First-principles data

- Au1 Ba2 Ga7 in No. 115: r2SCAN zz component of the Ba electric-field-gradient tensor in its principal axis system -3.28 ×10²¹ V/m², η of the EFG at Ba 0.48, absolute value of the nuclear quadrupole coupling constant of barium 18.7 MHz, highest NQR transition frequency for Ba 9.71 MHz
- Al4 Au3 La2 Pd1 in No. 115: r2SCAN density of electronic states at ε_F 0.51 per eV per atom
- Li3PuSb2 in P-3m1: r2SCAN magnetic moment per atom 0.00 Bohr magnetons per atom
- Al1 Ca2 Ir3 Si4 in No. 115: r2SCAN average QTAIM atomic volume of Ca 12.5 Å3, average QTAIM atomic volume of Ir 26.4 Å3, average QTAIM atomic volume of Al 6.7 Å3, average QTAIM atomic volume of Si 14.7 Å3